Relaxed structures from a DFT study of B on N's site in ScAl7N8 (Cm)

They can include metastable forms and reference structures, such as a clean host or a free molecule. Learned potentials proposed many of the starting structures, and made any amorphous part.

A periodic cell (Al28BN31Sc4, charge +6), relaxed in r2SCAN with forces of up to 0.24 eV/Å left:
64
Lattice="-5.0116 6.3218 5.4805 5.0116 6.3218 -5.4805 -5.0257 6.3218 -5.484" pbc="T T T"
Al 0.209 11.202 -8.076
N -0.752 9.608 -7.6
Al -2.449 12.673 -7.391
N -0.546 12.701 -7.325
Al -2.66 9.423 -7.238
Al -4.801 15.769 -5.66
Sc -0.058 9.494 -5.569
N -2.995 12.64 -5.562
N -2.73 6.3 -5.464
Al -0.701 6.358 -5.482
N -3.095 9.493 -5.455
N 2.032 9.515 -5.535
Al -5.015 9.555 -5.469
N -2.877 15.785 -5.544
Al -2.496 11.08 -4.608
Al -2.441 14.18 -4.629
N -0.641 7.891 -4.505
N -5.59 8.002 -4.531
N -5.647 11.037 -4.541
N -0.618 11.15 -4.548
N -5.757 14.559 -4.517
N -5.057 17.298 -4.509
Al -2.504 8.006 -4.442
Al 2.661 8.264 -4.388
N 2.007 4.66 -2.962
Al 0.02 7.931 -2.782
N 1.922 7.917 -2.764
Al -5.008 11.098 -2.783
N -3.108 11.08 -2.766
Al 0.003 11.083 -2.795
Al -5.012 14.279 -2.758
N -3.112 14.297 -2.814
N -2.936 4.777 -2.663
Al -4.97 7.954 -2.735
Al -0.092 4.828 -2.65
N -3.084 7.998 -2.648
Al -2.441 12.682 -2.253
N -5.655 9.529 -2.033
N -0.59 6.402 -1.913
Al -7.515 9.534 -1.932
Al -7.486 12.635 -1.945
N -5.578 12.702 -1.883
N -0.66 12.669 -1.948
Al -2.393 3.165 -1.839
N -0.493 3.189 -1.843
Al -2.46 6.413 -1.822
N -0.545 9.522 -1.848
Al -2.454 9.593 -1.782
Sc -5.283 9.494 -0.086
Sc -9.942 12.736 -0.085
Al -5.02 6.326 -0.002
N -3.076 6.354 -0.026
Sc -0.048 6.427 0.035
N -2.993 9.733 0.247
Al -2.502 4.792 0.889
Al -2.643 7.855 0.931
N -5.586 7.812 0.967
Al -8.044 11.02 0.97
N -4.97 11.277 0.953
B -3.612 10.776 1.148
Al -1.498 10.004 1.55
N -3.114 4.772 2.702
Al -5.008 7.923 2.719
N -3.118 7.891 2.753

A periodic cell (Al28BN31Sc4, charge +5, atomic moments summing to 0.3 μB), relaxed in r2SCAN with forces of up to 0.20 eV/Å left:
64
Lattice="-5.0116 6.3218 5.4805 5.0116 6.3218 -5.4805 -5.0257 6.3218 -5.484" pbc="T T T"
Al 0.21 11.197 -8.083
N -0.754 9.609 -7.597
Al -2.448 12.678 -7.397
N -0.54 12.702 -7.332
Al -2.663 9.435 -7.232
Al -4.788 15.761 -5.663
Sc -0.051 9.498 -5.566
N -2.989 12.647 -5.565
N -2.866 15.772 -5.56
N -2.751 6.31 -5.468
Al -0.682 6.368 -5.487
N 2.034 9.518 -5.537
Al -5.022 9.557 -5.456
N -3.092 9.518 -5.445
Al -2.491 11.11 -4.566
N -0.612 11.152 -4.554
Al -2.432 14.163 -4.594
N -0.655 7.898 -4.505
N -5.577 8.024 -4.526
Al 2.601 8.056 -4.55
N -5.633 11.05 -4.534
N -5.758 14.555 -4.52
N -5.052 17.278 -4.507
Al -2.521 8.008 -4.449
N 2.003 4.666 -2.965
Al 0.032 7.93 -2.793
N 1.933 7.898 -2.811
Al -4.991 11.11 -2.776
Al 0.003 11.097 -2.799
Al -5.004 14.282 -2.759
N -3.108 14.301 -2.805
N -2.934 4.784 -2.678
Al -0.089 4.824 -2.652
Al -4.977 7.967 -2.748
N -3.092 11.119 -2.727
N -3.084 8.005 -2.646
Al -7.502 9.507 -1.983
N -5.64 9.54 -2.029
Al -2.484 12.717 -1.994
N -0.634 12.673 -1.971
N -0.587 6.403 -1.917
N -0.537 9.521 -1.851
Al -7.502 12.634 -1.938
N -5.59 12.71 -1.886
Al -2.399 3.171 -1.839
N -0.493 3.191 -1.842
Al -2.457 6.416 -1.827
Al -2.452 9.605 -1.784
Sc 0.028 0.087 -0.076
Sc -5.299 9.501 -0.082
Al -5.013 6.325 -0.005
N -3.067 6.345 -0.027
Sc -0.042 6.428 0.032
N -2.992 9.733 0.246
Al -2.49 4.763 0.895
Al -2.649 7.85 0.933
Al -8.049 11.022 0.95
N -5.571 7.813 0.96
N -4.986 11.276 0.955
B -3.609 10.802 1.13
Al -1.502 9.997 1.547
N -3.11 4.769 2.7
Al -5.008 7.919 2.72
N -3.113 7.9 2.755

A periodic cell (Al28BN31Sc4, charge +6), relaxed in r2SCAN with forces of up to 0.22 eV/Å left:
64
Lattice="-5.0116 6.3218 5.4805 5.0116 6.3218 -5.4805 -5.0257 6.3218 -5.484" pbc="T T T"
Al 0.029 11.05 -8.198
N -0.645 9.476 -7.492
Al -2.499 9.478 -7.39
Al -2.447 12.691 -7.396
N -0.515 12.64 -7.306
Al 2.556 9.399 -7.232
Al -2.654 15.869 -7.234
Al -4.793 9.573 -5.64
N -2.98 12.693 -5.552
Al -0.701 6.338 -5.451
Sc -0.227 9.519 -5.548
N -2.879 9.556 -5.533
Al -5.013 15.771 -5.456
N -2.734 6.379 -5.445
Sc -5.059 12.584 -5.433
N -3.091 15.832 -5.445
N 2.002 9.263 -5.202
Al -2.436 11.15 -4.62
Al -2.501 14.25 -4.587
N -0.004 7.754 -4.45
N -5.007 8.037 -4.478
Al -3.028 7.995 -4.527
N -5.759 10.768 -4.495
N -0.576 11.19 -4.487
N -5.654 14.291 -4.527
N -5.597 17.322 -4.513
B 1.378 8.224 -4.232
N 2.116 8.009 -2.976
Al 0.022 4.759 -2.754
N -3.123 11.049 -2.803
Al -5.016 14.232 -2.767
N 1.924 4.776 -2.737
N -2.818 7.911 -2.665
Al -0.538 7.865 -2.66
Al -5.021 11.059 -2.735
Al 0.005 11.081 -2.735
N -3.116 14.247 -2.747
N -3.101 4.665 -2.63
Al -4.754 7.819 -2.571
Al -2.44 12.654 -2.237
N -5.72 9.403 -2.087
N -0.632 6.25 -1.868
N -5.58 12.635 -1.852
Al -7.489 12.687 -1.921
N -0.662 12.66 -1.92
N -0.546 3.159 -1.822
Al -2.493 6.209 -1.765
N -0.53 9.519 -1.81
Al -2.424 9.588 -1.79
Sc -9.944 12.591 -0.058
N -3.094 6.323 0.013
Al -5.033 6.359 0.029
Sc -5.093 9.517 -0.049
N -3.006 9.492 -0.023
Al -2.508 7.889 0.915
Al -2.645 4.814 0.964
N -5.637 7.855 0.965
N -5.659 11.129 1.009
Al -2.358 10.742 1.12
Al -7.52 10.997 1.059
Al -1.479 2.652 1.565
Al -5.007 7.922 2.713
N -3.114 7.912 2.728
N -3.116 4.78 2.785

A periodic cell (Al28BN31Sc4, charge +4), relaxed in r2SCAN with forces of up to 0.22 eV/Å left:
64
Lattice="-5.0116 6.3218 5.4805 5.0116 6.3218 -5.4805 -5.0257 6.3218 -5.484" pbc="T T T"
Al 0.212 11.193 -8.084
N -0.756 9.609 -7.594
Al -2.447 12.684 -7.406
N -0.535 12.702 -7.335
Al -2.666 9.444 -7.228
Al -4.781 15.755 -5.664
Sc -0.041 9.495 -5.563
N -2.982 12.651 -5.565
N -2.863 15.767 -5.567
N -2.772 6.316 -5.471
Al -0.665 6.377 -5.492
N 2.037 9.518 -5.539
N -3.09 9.536 -5.44
Al -5.024 9.557 -5.448
Al 2.572 7.913 -4.66
N -0.607 11.151 -4.558
Al -2.428 14.159 -4.573
N -0.672 7.901 -4.504
N -5.559 8.045 -4.518
Al -2.544 8.003 -4.46
N -5.625 11.059 -4.529
Al -2.488 11.126 -4.538
N -5.759 14.549 -4.522
N -5.045 17.253 -4.497
N 2.003 4.674 -2.968
Al 0.041 7.928 -2.801
N 1.939 7.888 -2.84
Al -4.979 7.977 -2.755
Al -4.98 11.119 -2.767
Al 0.008 11.104 -2.802
Al -4.998 14.28 -2.758
N -3.106 14.301 -2.798
N -2.933 4.789 -2.686
Al -0.075 4.819 -2.66
N -3.083 11.143 -2.701
N -3.081 8.009 -2.643
Al -7.497 9.489 -2.01
N -5.633 9.547 -2.023
N -0.608 12.672 -1.993
N -0.582 6.398 -1.92
N -0.53 9.519 -1.853
Al -7.523 12.634 -1.926
N -5.606 12.714 -1.888
Al -2.402 3.17 -1.839
N -0.49 3.194 -1.843
Al -2.455 6.417 -1.831
Al -2.449 9.616 -1.784
Al -2.5 12.739 -1.812
Sc -5.288 9.506 -0.076
Sc -0.081 12.715 -0.064
Al -5.011 6.325 -0.007
N -3.064 6.341 -0.028
Sc -0.036 6.428 0.03
N -2.988 9.735 0.237
Al -2.483 4.744 0.896
Al -2.65 7.849 0.932
Al -8.058 11.03 0.935
N -5.564 7.814 0.957
N -4.996 11.279 0.953
B -3.585 10.862 1.093
Al -1.509 9.995 1.546
N -3.105 4.764 2.696
Al -5.007 7.913 2.721
N -3.11 7.91 2.752

A periodic cell (Al28BN31Sc4, charge +3, atomic moments summing to 0.5 μB), relaxed in r2SCAN with forces of up to 0.14 eV/Å left:
64
Lattice="-5.0116 6.3218 5.4805 5.0116 6.3218 -5.4805 -5.0257 6.3218 -5.484" pbc="T T T"
Al 0.026 11.054 -8.077
N -0.63 9.457 -7.394
Al -2.41 12.645 -7.274
N -0.521 12.665 -7.289
Al -2.504 9.418 -7.248
Al -0.802 6.456 -5.555
Sc 0.018 9.499 -5.467
N 2.102 9.462 -5.512
N -2.97 12.658 -5.48
N -3.044 15.765 -5.503
N -3.106 9.491 -5.45
Al -2.488 11.088 -4.56
Al -2.448 14.208 -4.567
N -0.722 7.915 -4.478
N -5.585 7.993 -4.501
Al 2.61 8.044 -4.458
N -5.625 10.967 -4.5
N -0.61 11.186 -4.514
N -5.618 14.305 -4.509
N -5.308 17.285 -4.496
Al -2.572 8.009 -4.446
Al 0.011 7.883 -2.771
Al -0.014 11.067 -2.763
Al -4.996 14.249 -2.758
N -3.084 14.26 -2.756
N -3.082 4.727 -2.682
Al 0.218 4.817 -2.72
Al -4.995 7.93 -2.688
N -3.111 7.919 -2.676
N 1.931 7.868 -2.739
N -3.103 11.044 -2.715
Al -5.014 11.053 -2.749
N 2.097 4.701 -2.628
N -0.603 6.303 -1.999
Al -7.539 12.612 -1.985
Al -2.531 12.662 -1.991
Al -2.409 3.166 -1.855
N -0.498 3.225 -1.909
Al -7.528 9.485 -1.852
N -5.643 9.503 -1.898
N -0.531 9.476 -1.851
N -5.651 12.66 -1.92
N -0.668 12.67 -1.943
Al -2.488 6.321 -1.843
Al -2.433 9.48 -1.818
Sc 0.035 0.08 -0.068
Al 0.029 9.378 -0.057
Al 0.005 3.202 -0.011
N -3.024 6.3 0.004
Sc -0.015 6.309 -0.021
Al -4.975 6.355 0.027
N -2.865 9.448 0.021
Sc -4.954 9.585 0.01
N -7.808 12.592 0.012
B -3.572 12.226 0.293
N -4.713 11.578 0.805
Al -2.468 4.725 0.922
N -5.576 7.886 0.945
Al -2.466 7.854 0.941
Al -8.16 10.983 0.971
Al -2.183 10.775 1.144
N -3.124 4.717 2.723
Al -5 7.926 2.705
N -3.11 7.885 2.75

A periodic cell (Al56BN63Sc8, charge +4), relaxed in r2SCAN with forces of up to 0.11 eV/Å left:
128
Lattice="-10.0372 -6.3218 -0.0035 10.0372 -6.3218 0.0035 0.0141 -6.3218 10.9645" pbc="T T T"
Al 5.038 -6.354 0.01
N 7.039 -6.356 0.002
N -8.037 -6.298 0.007
N 2.092 -6.333 0.001
N 2.099 -3.169 0.015
N -3.038 -9.337 0.304
Al -8.107 -7.882 0.943
Al -2.434 -4.696 0.907
Al -2.674 -11.166 0.973
Al 2.611 -11.09 0.953
N -0.746 -10.767 1.018
N -0.266 -8.021 1.018
Al 2.589 -7.896 0.953
Al 7.644 -7.924 0.958
N 4.472 -7.818 0.996
N -4.947 -7.725 1.003
N 4.479 -4.857 0.998
N -5.564 -4.839 0.987
Al 2.56 -4.818 0.981
N -0.552 -4.65 0.983
N -0.37 -1.633 0.968
B -3.612 -8.266 1.182
Al -1.569 -9.066 1.625
N -3.036 -8.06 2.589
N 1.936 -11.03 2.749
N 7.021 -7.897 2.749
Al -4.95 -4.762 2.743
N -3.046 -4.796 2.716
Al 0.014 -14.232 2.829
N -3.096 -11.102 2.799
Al 0.048 -11.047 2.759
N -8.089 -7.91 2.788
N 2.067 -7.909 2.803
Al 5.088 -7.889 2.753
Al 0.238 -7.807 2.804
Al 5.026 -4.774 2.779
Al 0.063 -4.707 2.752
N 1.972 -4.733 2.772
Al -5.074 -7.857 2.861
N -0.735 -9.409 3.41
N -0.617 -3.164 3.548
N -5.65 -6.296 3.559
Al -2.38 -6.313 3.623
N 4.445 -6.329 3.571
Al -2.435 -12.674 3.701
N -0.521 -12.612 3.665
Al 2.502 -12.619 3.664
Al -7.464 -9.49 3.684
N -5.531 -9.474 3.672
Al 2.657 -9.487 3.678
N 4.561 -9.497 3.668
Al 7.538 -9.503 3.655
N -0.484 -6.309 3.661
Al 2.579 -6.309 3.688
Al -2.628 -9.581 3.799
Sc 0.004 -9.463 5.417
N -2.927 -6.332 5.434
Sc -0.004 -15.801 5.499
Sc -5.003 -12.638 5.511
N -2.93 -12.641 5.51
Al 0.05 -12.626 5.532
N 1.991 -12.631 5.5
Sc 5.029 -12.623 5.505
N -7.966 -9.476 5.491
N 2.069 -9.479 5.473
Al 5.084 -9.477 5.527
N 7.033 -9.48 5.514
Al 0.063 -6.31 5.529
N 2.004 -6.313 5.509
Al -5.026 -9.473 5.563
N -3.064 -9.473 5.559
Al 2.551 -14.223 6.437
Al -2.446 -11.077 6.447
N -0.565 -11.11 6.443
Al 7.584 -11.069 6.438
Al -7.483 -11.045 6.439
Al 2.567 -11.043 6.425
Al -2.442 -7.867 6.43
Al 2.571 -7.909 6.423
Al -2.449 -14.207 6.453
N -0.569 -14.115 6.481
N -5.606 -10.967 6.485
N 4.456 -10.959 6.483
N -5.603 -7.969 6.478
N 4.455 -7.995 6.479
N -0.557 -7.823 6.451
N -0.578 -4.837 6.481
Al -4.982 -14.222 8.23
Al 0.049 -14.186 8.231
Al -9.993 -11.063 8.219
Al 0.05 -11.068 8.205
N 1.95 -11.082 8.231
Al -4.967 -11.023 8.224
N -3.061 -11.013 8.229
Al 5.068 -11.037 8.238
Al -4.96 -7.899 8.224
N -3.052 -7.886 8.222
Al 0.055 -7.871 8.216
N 1.954 -7.87 8.235
N -3.076 -14.205 8.296
N 1.952 -14.209 8.253
N -8.089 -11.062 8.251
N 6.978 -10.998 8.294
N -0.619 -12.621 9.028
N -5.58 -9.462 9.029
N 4.397 -9.473 9.006
N -0.609 -6.31 9.027
Al 2.587 -15.798 9.095
Al -7.457 -12.632 9.139
Al -2.489 -12.578 9.107
Al 2.605 -12.642 9.133
N 4.523 -12.631 9.148
Al 7.542 -12.63 9.095
Al -2.412 -9.451 9.113
N -0.49 -9.472 9.119
Al 2.497 -9.479 9.053
N -0.529 -15.786 9.176
Al -2.442 -15.739 9.191
N -5.532 -12.627 9.152
Sc -0.096 -18.805 10.946
Al 0.255 -15.766 10.887
Al -4.853 -12.514 10.911
Al 0.01 -9.524 10.931
N 2.114 -15.839 10.962
Sc 0.026 -12.649 10.951
Sc -4.962 -9.468 10.961
Sc 4.639 -9.453 10.959
N -2.855 -9.436 10.956

A periodic cell (Al56BN63Sc8, charge +6), relaxed in r2SCAN with forces of up to 0.13 eV/Å left:
128
Lattice="-10.0372 -6.3218 -0.0035 10.0372 -6.3218 0.0035 0.0141 -6.3218 10.9645" pbc="T T T"
Al 5.046 -6.374 0.004
N -7.772 -6.341 0.029
Al -5.706 -6.324 0.019
Sc -4.934 -3.179 0.001
N 2.116 -3.192 0.005
N -2.819 -3.11 0.012
N -3.042 -9.318 0.297
Al 7.681 -7.857 0.945
N -0.29 -1.597 0.941
Al -2.658 -11.167 0.963
Al 2.58 -10.98 1.026
N -0.731 -10.766 0.999
N -0.304 -7.985 1.002
Al -8.099 -7.934 0.97
Al 2.621 -7.898 0.951
N 4.495 -7.848 0.984
N -4.963 -7.71 0.984
N 4.504 -4.874 0.996
N -5.6 -4.811 1.016
Al 2.596 -4.826 0.983
N -0.48 -4.636 0.994
B -3.635 -8.25 1.179
Al -2.249 -4.36 1.185
Al -1.579 -9.056 1.627
N -3.05 -8.036 2.575
Al 5.1 -7.896 2.745
N 7.045 -7.898 2.736
Al 0.031 -14.221 2.837
N -3.081 -11.095 2.788
Al 0.025 -11.037 2.768
N 1.909 -11.025 2.774
N -8.071 -7.915 2.81
N 2.07 -7.913 2.792
Al 0.239 -7.799 2.793
Al -4.957 -4.76 2.755
N -3.046 -4.775 2.763
Al 5.041 -4.78 2.778
Al 0.126 -4.715 2.788
N 2.011 -4.734 2.776
Al -5.075 -7.857 2.866
N -0.747 -9.391 3.4
N -0.614 -3.165 3.534
N -5.65 -6.295 3.555
Al -2.369 -6.32 3.638
N 4.462 -6.34 3.563
Al -2.426 -12.664 3.695
N -0.515 -12.609 3.668
Al 2.503 -12.615 3.68
Al -7.435 -9.495 3.695
N -5.51 -9.479 3.676
Al 2.657 -9.478 3.69
N 4.564 -9.495 3.667
Al 7.543 -9.469 3.708
N -0.475 -6.304 3.661
Al 2.596 -6.32 3.685
Al -2.644 -9.568 3.791
Sc 0.003 -9.467 5.411
N -2.921 -6.341 5.438
Sc -5.007 -12.647 5.507
N -2.927 -12.645 5.51
Al 0.057 -12.628 5.534
N 1.993 -12.638 5.509
Sc 5.035 -12.635 5.504
Sc -10.02 -9.484 5.493
N -7.951 -9.478 5.493
N 2.066 -9.489 5.473
Al 5.074 -9.486 5.524
N 7.026 -9.498 5.517
Al 0.077 -6.315 5.529
N 2.018 -6.318 5.506
Al -5.022 -9.477 5.571
N -3.062 -9.468 5.557
Al -2.447 -14.245 6.395
Al 2.571 -14.227 6.438
Al -2.453 -11.053 6.408
Al 2.58 -11.051 6.42
Al 7.594 -11.085 6.436
Al -7.471 -11.046 6.428
Al -2.435 -7.871 6.436
Al 2.573 -7.924 6.405
N -0.552 -7.826 6.45
N -0.572 -14.121 6.483
N -0.574 -11.115 6.452
N -5.593 -10.976 6.495
N 4.466 -10.969 6.478
N -5.588 -7.976 6.489
N 4.453 -8.003 6.473
N -0.569 -4.839 6.475
N -3.079 -14.244 8.249
Al 0.09 -14.216 8.218
Al -9.999 -11.058 8.21
N -8.098 -11.056 8.243
Al 0.091 -11.06 8.194
N 1.972 -11.094 8.229
Al 5.086 -11.058 8.225
Al -4.977 -11.045 8.241
N -3.06 -11.03 8.245
Al -4.941 -7.917 8.232
N -3.025 -7.908 8.241
Al 0.056 -7.885 8.209
N 1.95 -7.899 8.218
Al 5.046 -7.914 8.222
N 1.973 -14.217 8.254
N 6.999 -11.02 8.291
Al -2.358 -12.64 8.713
Al -7.483 -12.646 9.021
N -0.588 -12.634 9.03
N -5.569 -9.482 9.049
Al 2.527 -9.495 9.042
N 4.419 -9.488 8.997
Al 2.598 -15.803 9.098
Al 2.638 -12.65 9.125
N -5.565 -12.649 9.13
N 4.546 -12.645 9.143
Al 7.567 -12.642 9.109
Al -2.37 -9.464 9.119
N -0.464 -9.488 9.12
N -0.569 -6.314 9.058
Al -2.43 -15.763 9.169
N -0.528 -15.783 9.165
Sc 0.037 -18.761 10.936
Al 0.23 -15.734 10.876
Sc 0.099 -12.637 10.946
Al 0.096 -9.514 10.904
Sc 4.719 -9.495 10.94
N 2.083 -15.823 10.958
N 2.144 -12.659 10.961
N 7.054 -12.673 10.961

A periodic cell (Al56BN63Sc8, charge +5, atomic moments summing to 0.3 μB), relaxed in r2SCAN with forces of up to 0.14 eV/Å left:
128
Lattice="-10.0372 -6.3218 -0.0035 10.0372 -6.3218 0.0035 0.0141 -6.3218 10.9645" pbc="T T T"
Al 5.041 -6.375 0.009
N 7.038 -6.359 0.003
N -7.786 -6.336 0.03
Al -5.667 -6.313 0.019
Sc -4.929 -3.173 0.002
N 2.104 -3.189 0.005
N -2.822 -3.111 0.005
N -3.05 -9.32 0.299
Al 2.601 -7.889 0.948
N -0.274 -1.589 0.946
Al -2.664 -11.17 0.968
Al 2.576 -10.985 1.02
N -0.74 -10.767 1.003
N -0.296 -8.001 1.013
Al -8.137 -7.929 0.965
Al 7.678 -7.893 0.953
N 4.479 -7.847 0.985
N -4.976 -7.716 0.991
N 4.485 -4.878 1
N -5.609 -4.801 1.019
Al 2.569 -4.826 0.982
Al -2.341 -4.599 0.997
N -0.495 -4.623 0.997
B -3.634 -8.23 1.166
Al -1.592 -9.05 1.628
N -3.059 -8.037 2.578
Al 5.096 -7.894 2.744
N 7.038 -7.893 2.738
N -3.04 -4.783 2.724
Al 0.023 -14.217 2.846
N -3.09 -11.095 2.791
Al 0.02 -11.032 2.769
N 1.904 -11.02 2.773
N -8.082 -7.911 2.801
N 2.064 -7.909 2.797
Al 0.233 -7.798 2.796
Al -4.946 -4.759 2.751
Al 5.031 -4.779 2.781
Al 0.094 -4.701 2.772
N 1.993 -4.731 2.778
Al -5.078 -7.86 2.866
N -0.756 -9.391 3.405
N -0.612 -3.155 3.545
N -5.653 -6.293 3.553
Al -2.379 -6.312 3.627
N 4.453 -6.339 3.567
Al -2.435 -12.667 3.7
N -0.523 -12.602 3.668
Al 2.499 -12.616 3.674
Al -7.451 -9.49 3.692
N -5.521 -9.479 3.679
Al 2.655 -9.475 3.69
N 4.561 -9.495 3.669
Al 7.546 -9.488 3.667
N -0.482 -6.301 3.66
Al 2.586 -6.314 3.686
Al -2.649 -9.571 3.799
Sc -0.004 -9.459 5.412
N -2.932 -6.336 5.433
Sc 0.003 -15.801 5.499
Sc -5.005 -12.64 5.51
N -2.931 -12.64 5.51
Al 0.055 -12.623 5.533
N 1.995 -12.632 5.505
Sc 5.026 -12.629 5.504
N -7.961 -9.475 5.492
N 2.063 -9.483 5.474
Al 5.086 -9.478 5.525
N 7.035 -9.48 5.512
Al 0.064 -6.31 5.527
N 2.008 -6.314 5.509
Al -5.024 -9.477 5.574
N -3.065 -9.473 5.565
Al -2.445 -14.214 6.434
Al 2.56 -14.225 6.438
Al -2.449 -11.072 6.44
N -0.568 -11.107 6.442
Al 7.581 -11.073 6.434
Al -7.481 -11.04 6.43
Al 2.575 -11.044 6.423
Al -2.445 -7.867 6.434
Al 2.57 -7.918 6.409
N -0.567 -14.115 6.476
N -5.604 -10.972 6.498
N 4.464 -10.961 6.48
N -5.596 -7.973 6.488
N 4.453 -7.998 6.479
N -0.562 -7.82 6.45
N -0.582 -4.839 6.478
Al -4.984 -14.227 8.227
Al 0.071 -14.195 8.217
Al -10.01 -11.052 8.211
N -8.109 -11.052 8.243
Al 0.076 -11.063 8.192
N 1.966 -11.087 8.228
Al -4.971 -11.036 8.241
N -3.063 -11.025 8.246
Al 5.075 -11.05 8.232
Al -4.952 -7.909 8.233
N -3.037 -7.895 8.237
Al 0.045 -7.882 8.21
N 1.94 -7.891 8.219
N -3.077 -14.208 8.285
N 1.964 -14.216 8.252
N 6.988 -11.007 8.296
Al -7.488 -12.64 9.031
Al -2.424 -12.601 8.989
N -0.586 -12.625 9.01
N -5.577 -9.474 9.049
Al 2.513 -9.488 9.047
N 4.408 -9.479 9.003
Al 2.589 -15.799 9.099
N -5.576 -12.64 9.127
Al 2.614 -12.647 9.131
N 4.531 -12.638 9.149
Al 7.555 -12.634 9.11
Al -2.388 -9.46 9.116
N -0.475 -9.481 9.117
N -0.581 -6.31 9.056
N -0.536 -15.778 9.166
Al -2.443 -15.743 9.18
Sc 0.024 -18.757 10.934
Al 0.224 -15.734 10.877
Sc 0.032 -12.636 10.947
Al 0.058 -9.518 10.912
N 2.076 -15.824 10.956
N 2.108 -12.658 10.962
Sc 4.698 -9.493 10.951

A periodic cell (Al56BN63Sc8, charge +6), relaxed in r2SCAN with forces of up to 0.14 eV/Å left:
128
Lattice="-10.0372 -6.3218 -0.0035 10.0372 -6.3218 0.0035 0.0141 -6.3218 10.9645" pbc="T T T"
N -2.826 -9.534 0.003
N -7.779 -6.303 0.022
Al -5.713 -6.317 0.013
N -3.05 -3.322 0.29
Al -2.361 -11.107 0.934
N -0.296 -11.046 0.937
Al 2.615 -4.75 0.944
Al 1.929 -11.034 0.968
Al -7.463 -7.986 1.014
N -0.491 -8.008 0.984
N -5.607 -7.832 1.008
Al 2.59 -7.822 0.976
N 4.496 -7.769 0.988
Al 7.374 -7.796 0.961
N -4.97 -4.93 0.974
N 4.491 -4.796 0.974
N -0.322 -4.66 0.992
N -0.738 -1.876 0.99
Al -2.259 -8.281 1.177
B -3.638 -4.391 1.17
Al -1.589 -3.583 1.618
N -3.063 -4.605 2.568
Al -4.944 -11.071 2.734
N -3 -11.068 2.725
Al -4.968 -7.883 2.748
Al 0.014 -11.065 2.834
N 1.945 -11.049 2.798
N -8.134 -7.94 2.762
N -3.056 -7.866 2.755
Al 0.117 -7.929 2.778
N 2.002 -7.912 2.768
Al 5.031 -7.865 2.772
N 6.947 -7.872 2.784
Al 0.231 -4.844 2.781
N 2.062 -4.732 2.782
Al 0.02 -1.606 2.76
Al 4.967 -11.108 2.859
N -0.756 -3.251 3.391
N -0.629 -9.474 3.525
N -5.661 -6.346 3.544
Al -2.376 -6.325 3.632
N 4.454 -6.304 3.555
N -0.527 -12.681 3.661
Al 2.492 -12.665 3.668
Al -2.436 -12.625 3.688
Al -7.388 -9.488 3.678
N -5.481 -9.472 3.655
Al -2.507 -9.494 3.696
Al 2.592 -9.477 3.688
N 4.517 -9.489 3.671
N -0.483 -6.339 3.652
Al 2.588 -6.324 3.676
Al 7.387 -9.398 3.788
N -2.93 -6.301 5.429
Sc -0.006 -3.179 5.402
Al 0.048 -12.658 5.526
N 1.985 -12.651 5.498
Sc -5.016 -12.641 5.499
N -2.936 -12.641 5.503
N -7.98 -9.478 5.461
Al -4.972 -9.48 5.514
N -3.021 -9.467 5.507
Sc 0.009 -9.483 5.486
N 2.078 -9.487 5.488
Sc -5.013 -6.332 5.491
Al 0.069 -6.328 5.52
N 2.01 -6.327 5.498
Al 5.006 -9.489 5.565
N 6.967 -9.499 5.552
Al -2.463 -14.235 6.399
N -0.583 -14.172 6.443
Al 2.57 -14.237 6.412
Al 2.562 -11.062 6.428
Al 7.594 -11.095 6.433
Al -7.473 -11.043 6.393
Al -2.456 -11.042 6.387
Al -2.453 -7.879 6.423
Al 2.558 -7.921 6.424
N -0.56 -4.819 6.443
N -0.58 -11.165 6.475
N -5.593 -10.963 6.462
N 4.441 -10.989 6.483
N -5.582 -7.996 6.466
N 4.436 -7.99 6.491
N -0.578 -7.805 6.465
N -3.07 -14.257 8.235
Al -4.986 -14.242 8.234
Al 0.083 -14.23 8.184
N 1.964 -14.195 8.224
N -8.097 -11.068 8.206
Al -4.999 -11.052 8.211
Al 0.083 -11.071 8.209
N 1.967 -11.07 8.246
N 7.004 -11.058 8.238
N -3.087 -11.044 8.243
Al 5.089 -11.05 8.226
Al -4.96 -7.907 8.212
Al 0.032 -7.908 8.204
N 1.932 -7.91 8.239
Al 0.047 -4.76 8.202
N -3.047 -7.947 8.278
Al -2.366 -12.648 8.705
Al 2.519 -15.795 9.036
N -0.595 -12.654 9.019
Al -7.491 -12.641 9.014
N -5.628 -9.478 8.985
N 4.462 -9.485 9.043
Al -2.378 -15.822 9.109
N -0.474 -15.8 9.113
N -5.574 -12.637 9.123
Al 2.631 -12.638 9.116
N 4.54 -12.643 9.137
Al 7.56 -12.647 9.098
Al 2.592 -9.485 9.092
N -0.577 -6.332 9.051
Al -2.434 -9.524 9.158
N -0.533 -9.504 9.156
Al 0.091 -15.775 10.897
Sc 4.727 -15.788 10.928
Sc 0.088 -12.651 10.937
Al 0.225 -9.556 10.869
Sc 0.034 -6.524 10.929
Sc -4.926 -15.781 10.955
N 2.118 -15.774 10.962
N 2.138 -12.629 10.954
Al 5.056 -12.592 10.961
N 7.048 -12.613 10.952
N 2.077 -9.469 10.952
